Relaxed structures from a DFT study of interstitial Li at the P core of the Lomer edge dislocation in InP (F-43m)

They can include metastable forms and reference structures, such as a clean host or a free molecule. Learned potentials proposed many of the starting structures, and made any amorphous part.

The defect in the dipole's cell (In280LiP280, charge +1), relaxed in r2SCAN:
561
Lattice="20.6708 -20.9767 -2.0937 20.6722 20.9767 2.0832 0 0 16.707" pbc="T T T"
In 20.71 -18.763 -0.006
P 22.864 -17.261 -0.006
P 18.735 -17.209 -0.006
In 21.265 -12.772 -0.006
In 25.396 -12.805 -0.007
In 17.209 -12.645 -0.005
In 13.128 -12.452 -0.004
P 23.35 -11.261 -0.008
P 27.555 -11.349 -0.007
P 19.284 -11.203 -0.005
P 11.022 -11.098 -0.003
P 15.229 -11.103 -0.004
In 8.951 -6.916 -0.003
In 13.093 -6.915 -0.003
In 17.188 -6.832 -0.004
In 21.198 -6.741 -0.005
In 25.352 -6.738 -0.007
In 29.58 -6.653 -0.007
In 33.807 -6.653 -0.008
P 11.022 -5.535 -0.003
P 6.933 -5.434 -0.003
P 15.111 -5.435 -0.003
P 19.125 -5.228 -0.005
P 23.236 -5.225 -0.006
P 27.413 -5.176 -0.006
P 35.974 -5.177 -0.008
P 31.694 -5.058 -0.008
In 9.653 -1.227 -0.002
In 12.391 -1.227 -0.003
In 1.575 -0.768 -0.001
In 5.728 -0.849 -0.002
In 16.316 -0.848 -0.004
In 20.469 -0.768 -0.005
In 24.675 -0.735 -0.004
In 38.713 -0.735 -0.008
In 28.953 -0.646 0
In 34.435 -0.646 -0.002
P 20.236 -20.209 2.082
In 23.127 -15.786 2.082
In 19.009 -15.74 2.081
P 25.282 -14.313 2.082
P 21.116 -14.249 2.082
P 17.121 -14.081 2.084
In 19.297 -9.754 2.083
In 23.363 -9.761 2.082
In 27.547 -9.799 2.081
In 11.022 -9.689 2.083
In 15.217 -9.693 2.082
P 8.922 -8.324 2.085
P 13.122 -8.324 2.084
P 17.272 -8.255 2.083
P 25.452 -8.256 2.081
P 21.315 -8.219 2.082
P 29.622 -8.205 2.081
In 11.022 -4.127 2.086
In 7.066 -4.017 2.085
In 14.979 -4.018 2.086
In 18.893 -3.766 2.084
In 23.009 -3.74 2.082
In 27.253 -3.663 2.081
In 36.134 -3.663 2.079
In 31.694 -3.507 2.08
P 9.072 -2.577 2.087
P 12.972 -2.578 2.086
P 5.257 -2.28 2.086
P 16.787 -2.28 2.085
P 20.878 -2.221 2.083
P 25.042 -2.207 2.082
P 38.346 -2.207 2.078
P 29.36 -2.118 2.081
P 34.028 -2.118 2.079
In 8.507 2.005 2.087
In 13.538 2.005 2.085
In 4.216 2.179 2.087
In 17.828 2.179 2.084
In 22.005 2.213 2.083
In 26.095 2.255 2.082
In 37.293 2.255 2.078
In 29.914 2.76 2.08
In 33.474 2.759 2.08
P 11.022 3.206 2.086
P 6.461 3.609 2.087
P 15.583 3.609 2.084
P 19.852 3.716 2.083
P 23.98 3.767 2.083
P 27.807 4.07 2.081
P 35.58 4.07 2.079
P 31.694 4.467 2.08
In 8.944 8.007 2.086
In 13.101 8.006 2.085
In 17.32 8.171 2.084
In 21.452 8.204 2.082
In 25.507 8.332 2.081
In 29.588 8.524 2.08
P 11.023 9.605 2.086
P 15.161 9.627 2.085
P 19.367 9.715 2.082
P 23.432 9.774 2.081
P 27.487 9.873 2.081
In 25.529 14.145 2.081
In 17.364 14.238 2.084
In 21.518 14.236 2.083
P 23.591 15.749 2.082
P 19.48 15.752 2.083
In 20.711 -18.764 4.169
P 22.864 -17.261 4.17
P 18.737 -17.208 4.17
In 21.266 -12.772 4.171
In 25.396 -12.805 4.17
In 17.212 -12.641 4.17
In 13.133 -12.441 4.169
P 23.35 -11.261 4.171
P 27.555 -11.349 4.168
P 19.287 -11.2 4.172
P 11.022 -11.094 4.173
P 15.234 -11.096 4.171
In 8.951 -6.917 4.173
In 13.093 -6.917 4.173
In 17.187 -6.833 4.172
In 21.198 -6.741 4.171
In 25.352 -6.738 4.169
In 29.58 -6.653 4.168
In 33.807 -6.653 4.167
P 11.022 -5.536 4.174
P 6.933 -5.435 4.173
P 15.111 -5.435 4.174
P 19.125 -5.229 4.172
P 23.236 -5.225 4.17
P 27.413 -5.176 4.168
P 35.974 -5.177 4.166
P 31.694 -5.058 4.168
In 9.653 -1.227 4.175
In 12.391 -1.227 4.174
In 1.575 -0.768 4.175
In 5.728 -0.849 4.174
In 16.316 -0.848 4.173
In 20.469 -0.768 4.171
In 24.675 -0.735 4.168
In 38.713 -0.735 4.164
In 28.953 -0.646 4.162
In 34.435 -0.646 4.16
P 7.937 0.616 4.175
P 14.107 0.616 4.173
P 3.756 0.735 4.175
P 18.288 0.735 4.172
P 22.48 0.767 4.17
P 26.693 0.827 4.167
P 36.695 0.828 4.164
P 30.577 1.369 4.168
P 32.811 1.369 4.168
In 11.022 4.801 4.174
In 6.655 5.101 4.175
In 15.39 5.101 4.173
In 19.589 5.191 4.171
In 23.707 5.236 4.169
In 27.693 5.51 4.167
In 35.695 5.51 4.166
In 31.694 5.82 4.172
P 8.921 6.442 4.174
P 13.124 6.442 4.173
P 17.434 6.663 4.172
P 21.6 6.728 4.171
P 25.595 6.895 4.17
P 29.591 7.13 4.172
P 33.797 7.13 4.17
In 11.023 11.167 4.174
In 15.169 11.177 4.173
In 19.354 11.215 4.172
In 23.42 11.223 4.169
In 27.499 11.284 4.167
P 17.265 12.72 4.172
P 25.444 12.722 4.168
P 13.094 12.771 4.173
P 21.401 12.757 4.17
In 19.708 17.236 4.171
In 23.823 17.211 4.17
P 21.838 18.755 4.171
In 36.138 -3.665 6.25
P 29.357 -2.116 6.25
P 34.03 -2.116 6.249
In 26.09 2.256 6.247
In 37.298 2.256 6.243
In 29.908 2.763 6.238
In 33.48 2.763 6.237
P 20.236 -20.209 6.259
In 23.128 -15.786 6.258
In 19.009 -15.74 6.258
P 25.282 -14.313 6.258
P 21.116 -14.25 6.259
P 17.126 -14.076 6.259
In 19.298 -9.753 6.26
In 23.365 -9.758 6.26
In 27.545 -9.802 6.257
In 11.022 -9.688 6.261
In 15.219 -9.691 6.26
P 8.921 -8.324 6.262
P 13.122 -8.323 6.262
P 17.274 -8.254 6.261
P 25.455 -8.252 6.261
P 21.316 -8.218 6.26
P 29.621 -8.21 6.253
In 11.022 -4.128 6.262
In 7.065 -4.018 6.262
In 14.979 -4.018 6.262
In 18.894 -3.766 6.26
In 23.008 -3.74 6.258
In 27.25 -3.665 6.252
In 31.694 -3.506 6.251
P 9.072 -2.578 6.263
P 12.972 -2.578 6.262
P 5.257 -2.281 6.263
P 16.787 -2.28 6.261
P 20.878 -2.221 6.259
P 25.041 -2.206 6.257
P 38.346 -2.206 6.253
In 8.506 2.005 6.263
In 13.538 2.004 6.261
In 4.216 2.179 6.264
In 17.828 2.179 6.26
In 22.004 2.213 6.257
P 11.022 3.206 6.262
P 6.461 3.609 6.263
P 15.583 3.609 6.261
P 19.851 3.716 6.26
P 23.978 3.768 6.258
P 27.802 4.072 6.26
P 35.585 4.072 6.258
P 31.694 4.46 6.269
In 8.944 8.007 6.262
In 13.101 8.006 6.261
In 17.32 8.171 6.26
In 21.451 8.204 6.26
In 25.504 8.335 6.255
In 29.583 8.536 6.253
P 11.023 9.605 6.261
P 15.161 9.627 6.26
P 19.366 9.715 6.261
P 23.429 9.776 6.258
P 27.482 9.88 6.256
In 25.529 14.144 6.257
In 17.364 14.238 6.26
In 21.518 14.235 6.259
P 23.591 15.748 6.258
P 19.481 15.751 6.259
In 20.712 -18.764 8.348
P 22.864 -17.261 8.347
P 18.738 -17.208 8.348
In 21.265 -12.773 8.348
In 25.396 -12.806 8.347
In 17.211 -12.641 8.349
In 13.133 -12.44 8.35
P 23.35 -11.262 8.347
P 27.555 -11.35 8.345
P 19.287 -11.201 8.349
P 15.234 -11.096 8.35
In 17.189 -6.832 8.35
In 21.2 -6.74 8.348
In 25.356 -6.733 8.35
In 29.574 -6.668 8.342
In 33.813 -6.668 8.341
P 19.127 -5.228 8.349
P 23.238 -5.223 8.347
P 27.423 -5.167 8.347
P 35.965 -5.167 8.345
P 31.694 -5.08 8.324
In 16.317 -0.849 8.35
In 20.47 -0.769 8.348
In 24.669 -0.738 8.343
In 38.719 -0.737 8.339
In 28.91 -0.643 8.311
In 34.478 -0.643 8.31
P 14.108 0.615 8.35
P 18.288 0.735 8.349
P 22.479 0.768 8.347
P 26.682 0.836 8.344
P 36.706 0.836 8.341
In 15.39 5.1 8.349
In 19.588 5.191 8.348
In 23.707 5.236 8.346
In 27.689 5.52 8.341
In 35.699 5.52 8.339
In 31.694 5.846 8.34
P 13.124 6.441 8.35
P 17.433 6.663 8.349
P 21.6 6.727 8.348
P 25.59 6.901 8.345
P 29.585 7.142 8.344
P 33.803 7.142 8.343
In 11.023 11.163 8.35
In 15.171 11.174 8.348
In 23.419 11.224 8.347
In 27.497 11.285 8.345
P 25.443 12.723 8.346
P 13.096 12.766 8.346
P 21.4 12.758 8.348
In 19.708 17.236 8.347
In 23.823 17.21 8.346
P 21.838 18.755 8.347
P 11.022 -11.094 8.351
In 8.951 -6.916 8.351
In 13.093 -6.916 8.35
P 11.022 -5.536 8.351
P 6.932 -5.435 8.35
P 15.112 -5.435 8.351
In 9.653 -1.227 8.352
In 12.392 -1.228 8.351
In 1.575 -0.769 8.352
In 5.727 -0.849 8.351
P 7.936 0.615 8.352
P 3.756 0.735 8.352
P 30.573 1.377 8.363
P 32.814 1.377 8.363
In 11.022 4.8 8.351
In 6.655 5.101 8.352
P 8.921 6.442 8.351
In 19.352 11.218 8.35
P 17.262 12.724 8.352
P 20.236 -20.208 10.436
In 23.128 -15.786 10.436
In 19.009 -15.74 10.438
P 25.282 -14.314 10.435
P 21.116 -14.25 10.436
P 17.126 -14.076 10.439
In 19.298 -9.753 10.438
In 23.364 -9.759 10.435
In 27.545 -9.804 10.434
In 11.022 -9.688 10.44
In 15.219 -9.691 10.439
P 8.921 -8.324 10.439
P 13.122 -8.323 10.439
P 17.274 -8.254 10.438
P 25.454 -8.254 10.435
P 21.316 -8.218 10.436
P 29.621 -8.211 10.434
In 11.022 -4.128 10.439
In 7.064 -4.018 10.439
In 14.981 -4.018 10.439
In 18.898 -3.766 10.437
In 23.017 -3.74 10.436
In 27.263 -3.658 10.434
In 36.125 -3.659 10.432
In 31.694 -3.603 10.433
P 9.071 -2.578 10.44
P 12.973 -2.579 10.439
P 5.254 -2.281 10.44
P 16.79 -2.281 10.438
P 20.885 -2.221 10.437
P 25.053 -2.201 10.435
P 38.334 -2.201 10.431
P 29.41 -2.073 10.434
P 33.979 -2.074 10.433
Li 31.692 -0.26 10.434
In 8.506 2.004 10.44
In 13.538 2.004 10.438
In 4.216 2.179 10.441
In 17.828 2.178 10.437
In 22.004 2.212 10.436
In 26.09 2.258 10.435
In 37.298 2.258 10.432
In 29.903 2.808 10.433
In 33.485 2.807 10.433
P 11.022 3.206 10.439
P 6.461 3.609 10.44
P 15.584 3.609 10.438
P 19.851 3.716 10.437
P 23.978 3.768 10.436
P 27.788 4.086 10.434
P 35.599 4.087 10.433
P 31.694 4.494 10.434
In 8.944 8.005 10.439
In 13.101 8.005 10.438
In 17.32 8.17 10.437
In 21.451 8.203 10.436
In 25.505 8.335 10.435
In 29.583 8.536 10.434
P 11.023 9.604 10.438
P 15.161 9.626 10.437
P 19.366 9.715 10.437
P 23.429 9.776 10.435
P 27.482 9.88 10.434
In 25.528 14.145 10.435
In 17.36 14.244 10.441
In 21.516 14.236 10.436
P 23.589 15.749 10.435
P 19.478 15.753 10.436
In 20.711 -18.764 12.526
P 22.864 -17.261 12.524
P 18.737 -17.209 12.525
In 21.265 -12.773 12.525
In 25.396 -12.806 12.524
In 17.212 -12.641 12.528
In 13.133 -12.441 12.531
P 27.555 -11.35 12.524
P 23.35 -11.261 12.523
P 19.287 -11.201 12.526
P 11.022 -11.094 12.528
P 15.234 -11.097 12.528
In 8.951 -6.917 12.528
In 13.093 -6.916 12.528
In 17.188 -6.833 12.527
In 21.2 -6.741 12.525
In 25.356 -6.733 12.52
In 29.574 -6.667 12.526
In 33.813 -6.668 12.525
P 11.022 -5.536 12.528
P 6.932 -5.435 12.527
P 15.112 -5.435 12.528
P 19.126 -5.228 12.526
P 23.238 -5.223 12.525
P 27.423 -5.167 12.522
P 35.965 -5.167 12.52
P 31.694 -5.08 12.543
In 9.653 -1.227 12.528
In 12.391 -1.227 12.527
In 1.575 -0.769 12.529
In 5.727 -0.849 12.528
In 16.317 -0.849 12.527
In 20.47 -0.769 12.525
In 24.669 -0.738 12.527
In 38.718 -0.737 12.524
P 7.936 0.615 12.528
P 14.108 0.616 12.526
P 3.756 0.735 12.529
P 18.288 0.735 12.525
P 22.479 0.768 12.525
P 26.682 0.835 12.526
P 36.706 0.836 12.522
P 30.573 1.377 12.504
P 32.814 1.377 12.503
In 11.022 4.8 12.527
In 6.655 5.1 12.528
In 15.39 5.1 12.526
In 19.589 5.19 12.525
In 23.707 5.236 12.525
In 27.689 5.52 12.528
In 35.699 5.52 12.526
In 31.694 5.846 12.527
P 8.921 6.441 12.528
P 13.124 6.441 12.527
P 17.433 6.663 12.526
P 21.6 6.727 12.525
P 25.59 6.9 12.524
P 29.585 7.141 12.524
P 33.803 7.142 12.523
In 11.023 11.161 12.527
In 15.171 11.173 12.526
In 19.353 11.217 12.525
In 23.419 11.223 12.524
In 27.497 11.285 12.524
P 17.262 12.722 12.526
P 25.443 12.723 12.523
P 13.095 12.765 12.527
P 21.4 12.758 12.524
In 19.7 17.236 12.525
In 23.818 17.211 12.524
P 21.832 18.756 12.524
In 28.91 -0.643 12.557
In 34.478 -0.643 12.556
P 20.236 -20.209 14.614
In 23.127 -15.786 14.613
In 19.009 -15.74 14.614
P 25.282 -14.313 14.612
P 21.115 -14.25 14.613
P 17.121 -14.081 14.614
In 19.297 -9.754 14.615
In 23.364 -9.758 14.611
In 27.545 -9.802 14.612
In 11.022 -9.689 14.617
In 15.218 -9.692 14.617
P 8.922 -8.324 14.617
P 13.122 -8.324 14.616
P 17.273 -8.255 14.616
P 25.455 -8.252 14.609
P 21.316 -8.218 14.613
P 29.621 -8.21 14.615
In 11.022 -4.127 14.616
In 7.066 -4.017 14.615
In 14.979 -4.018 14.616
In 18.894 -3.766 14.614
In 23.009 -3.74 14.614
In 27.25 -3.665 14.617
In 36.138 -3.665 14.615
In 31.694 -3.506 14.616
P 9.072 -2.577 14.617
P 12.972 -2.578 14.616
P 5.257 -2.28 14.616
P 16.787 -2.28 14.615
P 20.878 -2.221 14.614
P 25.041 -2.206 14.614
P 38.346 -2.206 14.61
P 29.358 -2.116 14.619
P 34.03 -2.117 14.617
In 8.507 2.005 14.617
In 13.538 2.004 14.615
In 4.216 2.179 14.618
In 17.828 2.179 14.614
In 22.004 2.213 14.615
In 26.09 2.255 14.624
In 37.298 2.256 14.62
In 29.908 2.763 14.629
In 33.48 2.763 14.629
P 11.022 3.206 14.616
P 6.461 3.609 14.617
P 15.583 3.609 14.615
P 19.851 3.716 14.614
P 23.979 3.767 14.613
P 27.802 4.071 14.609
P 35.585 4.071 14.607
P 31.694 4.46 14.598
In 8.944 8.005 14.616
In 13.101 8.005 14.615
In 17.32 8.17 14.614
In 21.451 8.203 14.613
In 25.504 8.335 14.614
In 29.583 8.536 14.615
P 11.023 9.604 14.616
P 15.161 9.626 14.615
P 19.366 9.715 14.613
P 23.429 9.776 14.613
P 27.482 9.88 14.613
In 25.528 14.144 14.612
In 17.361 14.244 14.611
In 21.516 14.236 14.613
P 23.59 15.748 14.613
P 19.478 15.753 14.614
P 7.937 0.616 16.705
P 14.107 0.616 16.703
P 3.756 0.735 16.706
P 18.288 0.735 16.703
P 22.48 0.767 16.702
P 26.693 0.827 16.703
P 36.695 0.828 16.7
P 30.577 1.369 16.699
P 32.811 1.369 16.699
In 11.022 4.8 16.704
In 6.655 5.101 16.705
In 15.39 5.1 16.703
In 19.589 5.191 16.702
In 23.708 5.236 16.702
In 27.693 5.509 16.701
In 35.695 5.51 16.7
In 31.694 5.82 16.695
P 8.921 6.442 16.705
P 13.124 6.441 16.704
P 17.433 6.663 16.703
P 21.601 6.727 16.701
P 25.595 6.895 16.699
P 29.591 7.13 16.696
P 33.797 7.13 16.695
In 11.023 11.163 16.705
In 15.171 11.174 16.704
In 19.352 11.218 16.701
In 23.419 11.223 16.701
In 27.498 11.284 16.702
P 17.262 12.724 16.7
P 25.444 12.722 16.701
P 13.096 12.766 16.708
P 21.4 12.758 16.701
In 19.708 17.236 16.703
In 23.823 17.211 16.701
P 21.838 18.756 16.701
